Simulation summary

Compound; Symmetry; Case; Functional; Remark; Result
Pt8 V1; I4/mmm, No. 139; -; r2SCAN+rVV10; the magnetic order is undecided; "largest site-resolved magnetic moment 0.38 μ_B; saturation magnetic polarisation J_s 0.01 T; absolute spin polarisation at the Fermi level 8 %; FM stabilisation energy against the most favourable competing order 1 meV per magnetic atom"
Ba5P4; Cmce; -; r2SCAN+rVV10; -; "density 4.63 g/cm3; decomposition energy ΔE_d (compound minus competing phases) -19 meV atom⁻¹; energy of cohesion 4.10 eV atom⁻¹"
Ta4C3; R3m; -; RPBE; +0.39 eV on another face; ΔE_H* − ΔE_OH* from RPBE 0.79 eV
Al4 Mg1 Nb2; I4/mmm, No. 139; -; r2SCAN; -; V/N 18.0 Å^3/atom
LiIn; Fd-3m; (110) surface; PBEsol; -; E_vac − E_F 4.08 eV
N3 Ta1 Zr1; Pnma, No. 62; tungsten on the tantalum site (W_Ta); the study of a defect (r2SCAN, against HSE06's band edges); -; "mid-gap defect formation energy in the most favourable chemical-potential limit -0.11 eV; ΔH_f of the defect at E_F = E_VBM + E_g/2 on its energetically preferred site, in its most favorable growth limit -0.11 eV"
Ag2 Hg1 S3 Se1 Si1; Cm, No. 8; -; r2SCAN; -; ΔH_f -0.39 eV atom⁻¹
Ca3AsN; Pnma; neutral N vacancy, N-rich; r2SCAN; -; E_f 3.71 eV
La1 O9 V3; P2₁/m, No. 11; barium on the lanthanum site (Ba_La); the study of a defect in DD-RSH-CAM (with r2SCAN's lattice and size correction); -; "DD-RSH-CAM donor ionization energy 3.97 eV; defect acceptor level above the VBM (DD-RSH-CAM) 2.11 eV; DD-RSH-CAM depth of the defect's deepest level from the nearer band edge 2.11 eV"
Cr1 Dy1 Se3; Pnma, No. 62; -; r2SCAN+rVV10; -; "density 7.13 g/cm3; decomposition energy ΔE_d (compound minus competing phases) 35 meV atom⁻¹"
Co4Ni3; P63/m; -; r2SCAN; -; "shear modulus G 101 GPa; elastic modulus (E) 263 GPa"
N1 Zr2; P4₂/mnm, No. 136; (210) face; PBEsol; -; surface energy σ 2.15 J/m²
Al2 Ca3 P4; C2/c, No. 15; -; r2SCAN; -; bulk elastic modulus 62 GPa
Ca2ZnGe2O7; P-421m; -; DD-r2SCANH with spin-orbit coupling; -; E_g^dir − E_g (DD-r2SCANH) 0.00 eV
Ni1 Tc1; P4/mmm, No. 123; -; r2SCAN; -; "charge-current spin polarization P_j (majority spin positive) 0.00 %; ω_p,min over all directions 5.85 eV; largest principal plasma frequency 8.60 eV; resistivity scaling figure of merit ρ_0 × λ 5.4 10⁻¹⁶ Ω m²; minimum ρλ over the transport axes 3.9 10⁻¹⁶ Ω m²; resistivity times electron mean free path along the axis where the product is largest 6.9 10⁻¹⁶ Ω m²"
Gd1 Ge2 Ni2; I4/mmm, No. 139; (103) face; r2SCAN; -; E_vac − E_F 4.21 eV